| Formula | Space group | Case | Theory | Remark | Average outward relaxation of the first-neighbor shell around the defect [angstrom] | Largest displacement of a host atom [angstrom] |
|---|---|---|---|---|---|---|
| InGa₃Al₂N₆ | P2, no. 3 | In_Ga× (site 1 of 2), supercell of 24 atoms | r²SCAN | - | 0.138 | 0.147 |
| HfPt₆Ag | P4/mmm, no. 123 | Ag_Hf×, supercell of 32 atoms | r²SCAN | - | 0.012 | 0.016 |
| TiNbWAl | F-43m | neutral W-on-Ti antisite, 32-atom cell | r²SCAN | - | -0.029 | 0.047 |
| ordered Ta₁.₅Nb₀.₅WRu | Pmm2, no. 25 | Ta_Ru×, supercell of 32 atoms | r²SCAN | - | 0.023 | 0.029 |
| ordered MnFeCoGa₀.₅Al₀.₅ | P4̄m2, no. 115 | V_Co×, supercell of 32 atoms | GGA-PBEsol | doubtful | -0.106 | 0.137 |
| SnSi3 | P3m1 | neutral Si vacancy (site 6 of 6), 32-atom cell | r²SCAN | - | -0.252 | 0.376 |
| ScMoO₄F | C2/m, no. 12 | V_Sc×, supercell of 28 atoms | HSE | - | 0.135 | 0.374 |
| Hf₃Ti₂W₃C₄ | P3m1, no. 156 | Ti_W× (site 1 of 3), supercell of 48 atoms | r²SCAN | - | -0.029 | 0.160 |
| Sr2WAgO6 | C2/m | neutral Sr vacancy, 30-atom cell | r²SCAN | - | 0.230 | 0.317 |
| Ru₃PtNi₃Ge₄ | P3m1, no. 156 | Ru_Ge× (8-fold site), supercell of 33 atoms | r²SCAN | - | -0.029 | 0.197 |
| Ba₂ZrSnO₆ | P4/mmm, no. 123 | V_O× (next to 2 Zr), supercell of 30 atoms | r²SCAN | - | -0.005 | 0.040 |
| Ti3AlCN | P-3m1 | neutral Ti-on-Al antisite, 48-atom cell | r²SCAN | - | 0.013 | 0.043 |
| Mo2SSe2Te | Pmn21 | neutral Mo vacancy (next to 3 S and 3 Se), 24-atom cell | r²SCAN+rVV10 | - | 0.079 | 0.507 |
| ordered In₀.₅Ga₀.₅P₀.₅As₀.₅ | R3m, no. 160 | V_As× (site 2 of 4), supercell of 48 atoms | r²SCAN | - | -0.251 | 0.443 |
| GaAl7As4Sb4 | R3 | neutral Ga-on-As antisite (next to 3 Al and 1 Ga), 32-atom cell | r²SCAN | - | 0.005 | 0.316 |
| WTiSiGe₃ | C2, no. 5 | V_Ge× (next to 7 Ge, 2 Si, 2 Ti and 3 W), supercell of 36 atoms | r²SCAN | - | -0.062 | 0.239 |
| Mg2Pt5Sb | Pbam | neutral Pt vacancy (site 2 of 3), 32-atom cell | r²SCAN | - | -0.048 | 0.286 |
| Sn₃Si₄Ge₇ | Imm2, no. 44 | Ge_Si× (site 1 of 4), supercell of 28 atoms | r²SCAN | - | 0.044 | 0.045 |
| TaW2Mo5 | I4/mmm | neutral Mo-on-W antisite, 32-atom cell | r²SCAN | - | -0.002 | 0.002 |
| MgBeSi2As4 | I-4 | neutral Si vacancy (site 2 of 2), 64-atom cell | r²SCAN | - | 0.004 | 0.091 |
| TaCu₄Zn₅ | P4/mmm, no. 123 | Cu_Zn× (site 1 of 3), supercell of 40 atoms | r²SCAN | - | -0.024 | 0.027 |
| ordered In₀.₅Ga₀.₅Se₀.₅Te₀.₅ | P3m1, no. 156 | In_Ga× (site 3 of 3), supercell of 36 atoms | r²SCAN+D3(BJ) | - | 0.157 | 0.166 |
| Mg₅Au₆Ga | C2/m, no. 12 | V_Au× (next to 6 Au, 2 Ga and 6 Mg), supercell of 24 atoms | r²SCAN | - | -0.040 | 0.086 |
| TiCu₂Al | P2/m, no. 10 | V_Ti×, supercell of 36 atoms | r²SCAN | - | -0.090 | 0.478 |
| Ti₃CuAl₈ | Imm2, no. 44 | V_Al× (site 7 of 8), supercell of 24 atoms | r²SCAN | - | -0.006 | 0.109 |
| Sc₄Ga₃Ge | Pmm2, no. 25 | Ge_Sc× (next to 6 Ga and 1 Ge), supercell of 32 atoms | r²SCAN | - | 0.059 | 0.130 |
| HfTa5C6 | C2/m | neutral C vacancy (site 1 of 2), 36-atom cell | r²SCAN | - | 0.088 | 0.107 |
| GeSi7C7Sn | Cm | neutral Ge-on-Si antisite (site 5 of 7), 48-atom cell | r²SCAN | - | 0.072 | 0.080 |
| Ga₂B₅N₆As | Cm, no. 8 | V_B× (site 3 of 5), supercell of 42 atoms | r²SCAN | - | 0.267 | 0.305 |
| V₂TiMoS₈ | Pmm2, no. 25 | Mo_V× (site 1 of 2), supercell of 24 atoms | r²SCAN+D3(BJ) | - | 0.039 | 0.053 |
| ScSeS | P1̄, no. 2 | V_Sc×, supercell of 36 atoms | r²SCAN | - | 0.020 | 0.318 |
| VWRu6 | P-6m2 | neutral V-on-Ru antisite (site 1 of 2), 24-atom cell | r²SCAN | - | 0.014 | 0.247 |